Relaxed structures from a DFT study of interstitial C near the interface of SiO2 on the polar faces of 4H-SiC (model 3)

They can include metastable forms and reference structures, such as a clean host or a free molecule. Learned potentials proposed many of the starting structures, and made any amorphous part.

A periodic cell (C92H8O62Si119, net moment 2 μB), relaxed in HSE06:
281
Lattice="11.0972 0 0 -0.4268 11.089 0 -0.2774 0.1456 26.3739" pbc="T T T"
C 4.107 4.482 0.603
C 3.257 7.471 0.579
C 0.025 0.04 0.746
C 8.019 0.775 0.668
C 5.015 1.511 0.696
C 1.944 2.167 0.741
C 10.116 2.998 0.725
C 7.12 3.751 0.67
C 1.14 5.205 0.74
C 5.494 9.632 0.675
C 9.282 5.953 0.785
C 6.297 6.696 0.756
C 0.319 8.158 0.787
C 8.498 8.966 0.808
C 2.398 10.397 0.828
Si 3.701 2.736 1.231
Si 9.758 1.25 1.272
Si 6.723 2.013 1.305
Si 0.713 3.481 1.332
Si 8.834 4.228 1.315
Si 5.834 4.967 1.299
Si 2.851 5.726 1.26
Si 8.015 7.19 1.34
Si 4.996 7.926 1.293
Si 4.173 10.87 1.279
Si -0.119 6.44 1.361
Si 2.015 8.644 1.367
Si 10.215 9.431 1.402
Si 7.162 10.168 1.361
Si 1.613 0.53 1.617
C 9.717 1.259 3.193
C 6.715 2.005 3.193
C 3.711 2.743 3.157
C 0.735 3.479 3.221
C 8.841 4.219 3.207
C 5.847 4.962 3.187
C 2.872 5.713 3.169
C -0.111 6.441 3.243
C 8.003 7.199 3.222
C 4.996 7.924 3.189
C 7.153 10.146 3.231
C 4.156 10.871 3.191
C 2.028 8.649 3.251
C 10.164 9.409 3.276
C 1.603 0.526 3.406
Si 6.289 0.28 3.84
Si 8.426 2.491 3.828
Si 5.424 3.238 3.812
Si 2.447 3.982 3.816
Si 10.552 4.716 3.847
Si 7.564 5.458 3.827
Si 4.572 6.198 3.82
Si 6.712 8.416 3.836
Si 3.333 1.03 3.878
Si 0.298 1.774 3.898
Si 1.599 6.926 3.858
Si 9.712 7.678 3.867
Si 3.731 9.152 3.851
Si 0.756 9.868 3.935
Si 8.865 10.636 3.862
C 6.29 0.275 5.732
C 8.425 2.49 5.725
C 5.432 3.237 5.711
C 2.453 3.975 5.716
C 10.561 4.714 5.737
C 7.568 5.457 5.722
C 4.579 6.198 5.713
C 1.602 6.93 5.747
C 6.714 8.411 5.726
C 3.731 9.154 5.743
C 3.32 1.023 5.763
C 0.31 1.765 5.776
C 9.708 7.676 5.755
C 0.751 9.881 5.806
C 8.855 10.63 5.751
Si 6.713 2.002 6.342
Si 8.853 4.221 6.342
Si 5.857 4.966 6.338
Si 1.601 0.532 6.394
Si 9.702 1.264 6.374
Si 3.732 2.751 6.359
Si 0.749 3.491 6.37
Si 2.879 5.695 6.351
Si -0.107 6.439 6.362
Si 7.997 7.183 6.356
Si 5.01 7.919 6.351
Si 2.033 8.649 6.394
Si 10.129 9.399 6.391
Si 7.146 10.129 6.363
Si 4.163 10.873 6.375
C 9.708 1.258 8.249
C 6.711 1.996 8.226
C 3.726 2.745 8.24
C 8.86 4.223 8.22
C 5.855 4.968 8.225
C 2.878 5.69 8.232
C -0.103 6.443 8.241
C 8.004 7.186 8.24
C 5.013 7.917 8.233
C 1.598 0.532 8.288
C 0.755 3.488 8.258
C 2.03 8.649 8.283
C 10.13 9.406 8.274
C 7.147 10.12 8.253
C 4.156 10.868 8.258
Si 7.145 3.732 8.822
Si 8.001 0.762 8.857
Si 4.995 1.511 8.87
Si 2.034 2.258 8.914
Si 10.139 2.982 8.858
Si 4.148 4.46 8.87
Si 1.174 5.217 8.882
Si 9.287 5.955 8.854
Si 6.298 6.698 8.863
Si 3.32 7.399 8.87
Si 0.3 8.166 8.888
Si 8.438 8.898 8.913
Si 5.436 9.635 8.883
Si 2.453 10.386 8.907
Si 10.557 11.125 8.921
C 7.997 0.754 10.73
C 10.141 2.976 10.734
C 7.146 3.737 10.685
C 9.299 5.957 10.732
C 6.302 6.71 10.748
C 4.985 1.504 10.755
C 2.038 2.262 10.826
C 4.144 4.453 10.76
C 1.171 5.222 10.778
C 3.325 7.377 10.751
C 0.292 8.172 10.775
C 8.459 8.893 10.831
C 5.438 9.632 10.774
C 2.449 10.381 10.813
C 10.551 11.137 10.835
Si 6.712 2.004 11.274
Si 8.866 4.226 11.283
Si 5.862 4.974 11.294
Si 2.029 8.613 11.296
Si 9.664 1.282 11.417
Si 0.731 3.503 11.389
Si 2.876 5.667 11.432
Si -0.109 6.45 11.411
Si 8.019 7.143 11.415
Si 5.002 7.917 11.413
Si 7.155 10.123 11.386
Si 4.172 10.864 11.417
Si 1.591 0.534 11.459
Si 3.755 2.75 11.465
Si 10.167 9.422 11.51
C 6.718 2.01 13.084
C 8.881 4.242 13.102
C 5.84 4.999 13.112
C 1.992 8.341 13.072
C 1.573 0.65 13.344
C 9.609 1.315 13.343
C 0.694 3.547 13.265
C -0.123 6.442 13.325
C 8.033 7.1 13.329
C 4.996 7.917 13.324
C 7.153 10.109 13.265
C 4.239 10.924 13.303
C 2.883 5.599 13.385
C 3.795 2.761 13.454
C 10.184 9.469 13.495
Si 6.366 0.359 13.787
Si 0.221 1.857 13.836
Si 8.273 2.661 13.844
Si 6.765 8.342 13.845
Si 3.35 1.016 13.938
Si 5.642 3.309 13.876
Si 10.47 4.752 13.858
Si 7.527 5.266 13.853
Si 4.615 6.149 13.865
Si 2.391 3.894 14.01
Si 1.596 6.8 13.951
Si 9.722 7.679 13.995
Si 8.794 10.671 13.977
C 2.201 9.22 14.139
Si 4.01 9.295 14.2
Si 0.693 10.203 14.317
C 7.16 3.74 15.086
O 6.523 0.54 15.411
O 0.09 1.98 15.45
O 10.181 4.885 15.49
O 4.833 5.961 15.476
H 9.717 7.621 15.475
O 6.876 8.207 15.468
O 3.357 0.81 15.56
O 2.035 3.738 15.649
O 1.742 7.103 15.575
O 8.548 10.727 15.615
O 4.518 9.24 15.765
O 0.684 10.574 15.94
H 7.161 3.74 16.17
Si 0.992 2.781 16.515
Si 7.224 11.133 16.462
Si 5.82 8.711 16.58
Si 2.301 0.327 16.689
Si 10.481 4.965 17.075
Si 4.747 6.068 17.074
Si 1.846 6.812 17.171
O 6.584 9.916 17.339
O 1.757 1.682 17.396
O 7.959 1.261 17.455
O -0.061 3.51 17.497
O 0.6 5.9 17.486
O 3.212 6.047 17.512
O 5.438 7.469 17.536
O 5.446 4.801 17.765
O 2.632 10.634 17.859
O 9.304 5.593 17.994
O 1.74 7.955 18.317
Si 7.628 1.696 18.953
O 7.042 3.199 19.011
Si 5.71 4.096 19.19
Si 9.603 6.313 19.441
O 10.493 7.679 19.445
Si 2.556 10.56 19.467
O 4.466 3.166 19.64
O 6.552 0.708 19.669
Si 0.903 8.24 19.691
O 9.018 1.621 19.778
O 3.828 9.639 19.895
O 1.151 9.839 19.891
O 8.156 6.719 20.005
O 3.048 0.948 20.134
O 5.964 5.245 20.292
O 10.371 5.188 20.334
O 5.861 7.886 20.508
Si 3.852 2.193 20.788
Si 6.751 6.568 20.771
Si 4.771 8.963 21.024
O 1.403 7.586 21.102
Si 6.297 0.624 21.28
Si 9.077 1.683 21.384
O 5.053 1.565 21.673
O 5.589 10.184 21.72
O 2.936 3.067 21.779
O 9.471 3.167 21.827
Si 10.355 4.508 21.798
O 10.122 0.628 22.003
O 7.62 1.25 21.966
O 3.806 8.176 22.039
O 2.845 5.714 22.093
O 7.083 6.365 22.346
Si 2.485 7.285 22.271
O 0.711 4.208 22.402
Si 2.307 4.284 22.621
O 9.615 5.546 22.766
O 8.745 9.614 23.266
Si 8.225 5.979 23.412
Si 9.492 11.04 23.448
O 2.023 7.594 23.833
O -0.139 11.02 24.12
O 2.684 4.207 24.209
O 8.634 7.255 24.293
Si 8.05 8.724 24.423
O 9.009 0.807 24.461
O 7.735 4.896 24.476
O 6.444 8.62 24.523
O 5.256 4.109 24.613
O 7.131 2.417 24.665
O 3.953 9.101 24.689
O 5.941 11.097 24.675
O 4.073 6.397 24.763
Si 3.16 7.721 25.04
Si 3.903 4.816 25.111
Si 7.577 0.979 25.191
Si 6.738 3.862 25.192
Si 5.374 9.666 25.196
Si 0.811 0.383 25.568
O 1.354 1.953 25.715
O 8.537 9.399 25.798
O 1.732 10.542 25.795
H 4.746 1.638 25.972
H 9.872 3.165 26.002
H 0.81 5.342 26.016
H 6.038 6.842 26.035
H 9.035 6.116 26.07
H 0.04 8.316 26.064

A periodic cell (C91H8O62Si119), relaxed in r2SCAN:
280
Lattice="11.0972 0 0 -0.4268 11.089 0 -0.2774 0.1456 26.3739" pbc="T T T"
C 4.087 4.53 0.582
C 3.236 7.519 0.569
C -0.002 0.091 0.725
C 7.99 0.823 0.65
C 4.99 1.564 0.674
C 1.919 2.224 0.722
C 10.087 3.053 0.706
C 7.097 3.799 0.66
C 1.114 5.261 0.717
C 6.271 6.743 0.739
C 5.468 9.679 0.651
C 9.254 6.004 0.776
C 0.291 8.212 0.761
C 8.465 9.018 0.797
C 2.378 10.449 0.819
Si 9.73 1.303 1.249
Si 3.676 2.79 1.212
Si 2.827 5.774 1.241
Si 6.697 2.064 1.289
Si 0.686 3.538 1.307
Si 8.807 4.281 1.305
Si 5.81 5.016 1.286
Si -0.147 6.496 1.341
Si 7.985 7.24 1.324
Si 4.972 7.976 1.28
Si 1.988 8.696 1.345
Si 7.13 10.22 1.346
Si 4.151 10.923 1.256
Si 10.183 9.483 1.375
Si 1.587 0.588 1.592
C 3.682 2.804 3.144
C 9.684 1.319 3.174
C 6.683 2.064 3.18
C 0.705 3.543 3.202
C 8.809 4.277 3.199
C 5.816 5.02 3.179
C 2.843 5.769 3.154
C -0.144 6.499 3.224
C 7.969 7.254 3.211
C 4.967 7.979 3.176
C 1.993 8.708 3.23
C 10.123 9.465 3.249
C 7.118 10.202 3.216
C 4.128 10.933 3.172
C 1.573 0.595 3.378
Si 6.26 0.341 3.826
Si 8.394 2.55 3.819
Si 5.394 3.298 3.808
Si 2.416 4.042 3.809
Si 10.52 4.775 3.837
Si 7.53 5.514 3.827
Si 4.54 6.255 3.816
Si 1.565 6.981 3.837
Si 6.679 8.472 3.83
Si 3.702 9.213 3.827
Si 8.829 10.696 3.843
Si 3.304 1.094 3.862
Si 0.265 1.841 3.877
Si 9.678 7.734 3.855
Si 0.712 9.938 3.893
C 6.262 0.341 5.719
C 8.39 2.555 5.72
C 5.4 3.302 5.715
C 2.42 4.046 5.72
C 10.524 4.775 5.731
C 7.529 5.514 5.729
C 4.542 6.26 5.719
C 1.561 6.992 5.726
C 9.667 7.732 5.749
C 6.675 8.469 5.727
C 3.695 9.223 5.718
C 0.691 9.967 5.747
C 8.812 10.696 5.733
C 3.289 1.097 5.753
C 0.27 1.842 5.756
Si 6.682 2.066 6.345
Si 8.818 4.282 6.349
Si 1.971 8.737 6.309
Si 1.559 0.609 6.356
Si 9.667 1.329 6.363
Si 3.702 2.826 6.37
Si 0.715 3.562 6.374
Si 5.817 5.029 6.359
Si 2.84 5.771 6.362
Si -0.144 6.494 6.357
Si 7.954 7.237 6.366
Si 4.964 7.984 6.353
Si 10.084 9.465 6.36
Si 7.107 10.19 6.358
Si 4.139 10.941 6.354
C 1.922 8.785 8.146
C 1.555 0.624 8.242
C 9.677 1.319 8.241
C 6.685 2.059 8.234
C 8.829 4.28 8.236
C -0.14 6.491 8.245
C 4.953 7.988 8.245
C 10.071 9.47 8.241
C 4.143 10.942 8.234
C 3.701 2.835 8.266
C 0.727 3.564 8.272
C 5.813 5.032 8.261
C 2.832 5.788 8.26
C 7.95 7.233 8.261
C 7.106 10.175 8.253
Si 3.192 7.563 8.829
Si 0.231 8.231 8.823
Si 2.421 10.492 8.804
Si 10.955 0.092 8.889
Si 7.972 0.811 8.857
Si 4.971 1.581 8.879
Si 2.007 2.331 8.908
Si 10.117 3.039 8.87
Si 7.116 3.791 8.851
Si 4.097 4.567 8.933
Si 1.157 5.285 8.93
Si 9.251 6.008 8.88
Si 6.23 6.762 8.905
Si 8.393 8.947 8.905
Si 5.4 9.684 8.898
C 7.99 0.77 10.729
C 7.14 3.774 10.722
C 0.312 8.198 10.719
C 2.465 10.405 10.686
C -0.112 0.065 10.797
C 4.976 1.556 10.775
C 2.041 2.286 10.819
C 10.146 3.005 10.751
C 9.288 5.995 10.773
C 6.212 6.758 10.806
Si 2.143 8.563 10.774
C 8.452 8.909 10.821
C 5.419 9.64 10.804
C 4.091 4.591 10.86
C 1.188 5.265 10.854
Si 6.715 2.025 11.297
Si 8.877 4.253 11.326
Si 1.623 0.524 11.384
Si 9.671 1.288 11.398
Si 0.75 3.511 11.429
Si 5.849 5.007 11.36
Si 7.159 10.129 11.404
Si 4.154 10.878 11.4
Si 3.74 2.806 11.5
Si -0.083 6.495 11.451
Si 7.994 7.176 11.459
Si 10.179 9.427 11.455
Si 4.949 7.978 11.636
Si 2.803 5.761 11.764
C 2.991 7.734 12.06
C 6.756 1.963 13.109
C 8.957 4.229 13.154
C 5.9 4.951 13.178
C 1.684 0.5 13.265
C 9.659 1.266 13.307
C 0.76 3.456 13.318
C 7.214 10.079 13.285
C 4.241 10.809 13.308
C 0.013 6.454 13.38
C 8.108 7.078 13.39
C 10.249 9.406 13.418
C 3.832 2.714 13.483
C 5.21 7.842 13.463
C 2.384 8.423 13.507
C 2.919 5.525 13.686
Si 6.383 0.293 13.793
Si 0.291 1.709 13.803
Si 3.416 0.954 13.925
Si 8.338 2.615 13.86
Si 5.695 3.254 13.925
Si 10.58 4.722 13.902
Si 7.594 5.231 13.916
Si 0.96 9.848 13.933
Si 4.721 6.09 14
Si 9.802 7.646 14.008
Si 6.887 8.327 13.955
Si 8.869 10.638 13.981
Si 4.02 9.094 14.124
Si 2.428 3.786 14.156
Si 1.704 6.853 14.201
C 7.23 3.68 15.135
O 6.516 0.51 15.413
O 0.102 1.695 15.41
O 10.365 4.831 15.547
H 9.785 7.663 15.49
O 3.433 0.8 15.557
O 5.036 5.927 15.59
O 6.915 8.271 15.586
O 1.181 10.05 15.591
O 8.563 10.706 15.623
O 4.407 9.16 15.745
O 2.042 3.444 15.763
O 1.61 7.062 15.829
H 7.246 3.667 16.22
Si 0.962 2.449 16.54
Si 7.224 11.121 16.466
Si 5.747 8.746 16.608
Si 2.004 11.108 16.559
Si 10.601 4.761 17.149
Si 4.85 6.067 17.174
O 1.618 1.212 17.333
Si 1.884 6.619 17.358
O 6.483 9.975 17.365
O 7.98 1.252 17.459
O -0.102 3.222 17.486
O 3.308 5.918 17.544
O 5.399 7.532 17.617
O 0.78 5.539 17.719
O 2.748 10.412 17.8
O 5.613 4.858 17.892
O 9.402 5.463 17.991
O 1.796 7.752 18.499
Si 7.648 1.645 18.973
O 7.079 3.15 19.097
Si 5.757 4.058 19.28
Si 9.61 6.221 19.435
O 10.469 7.615 19.441
Si 2.575 10.479 19.411
O 4.481 3.122 19.618
O 6.572 0.636 19.672
O 9.036 1.583 19.801
Si 0.867 8.186 19.758
O 1.141 9.796 19.824
O 8.128 6.594 19.943
O 3.826 9.579 19.933
O 3.058 0.901 20.023
O 10.382 5.138 20.377
O 5.964 5.146 20.458
O 5.854 7.81 20.525
Si 3.844 2.131 20.743
Si 6.766 6.508 20.802
Si 4.765 8.889 21.052
O 1.29 7.622 21.224
Si 6.289 0.55 21.28
Si 9.046 1.685 21.407
O 5.02 1.475 21.646
O 2.935 3.02 21.74
O 5.596 10.11 21.744
Si 10.343 4.468 21.845
O 9.361 3.189 21.868
O 10.133 0.67 22.017
O 7.597 1.201 21.981
O 2.746 5.681 22.083
O 3.783 8.099 22.055
Si 2.429 7.258 22.314
O 0.687 4.068 22.425
O 7.168 6.412 22.369
Si 2.287 4.218 22.608
O 9.693 5.561 22.826
O 8.7 9.653 23.241
Si 8.291 6.011 23.446
Si 9.474 11.064 23.447
O 1.974 7.596 23.869
O -0.156 11.011 24.114
O 2.701 4.178 24.191
O 8.669 7.305 24.319
Si 8.024 8.756 24.408
O 9.004 0.855 24.456
O 7.777 4.925 24.497
O 6.417 8.624 24.506
O 7.106 2.453 24.645
O 5.27 4.179 24.586
O 5.937 11.118 24.639
O 4.045 6.429 24.739
O 3.928 9.132 24.663
Si 3.137 7.754 25.042
Si 3.895 4.845 25.088
Si 7.561 1.015 25.171
Si 6.74 3.906 25.182
Si 5.354 9.693 25.169
Si 0.79 0.423 25.547
O 1.323 2.001 25.674
O 8.49 9.477 25.77
O 1.718 10.587 25.768
H 4.722 1.695 25.949
H 9.838 3.227 25.981
H 0.784 5.405 25.991
H 6.013 6.884 26.018
H 0.012 8.366 26.036
H 9.008 6.163 26.062
